Calculated properties

We ran GGA-PBEsol on α-cristobalite SiO2 (space group P41212) (+4.5% shear strain between [001] and [110]) and found that its hole eff. mass (directional harmonic avg.) is 1.808 m_e, its ΔE vs. the undeformed cell is 6.711 meV per atom and its τ_shear is 3.194 GPa. We ran GGA-PBEsol on Ba2Zn2Pb (space group #15) and found that its E_f is -0.31 eV/atom.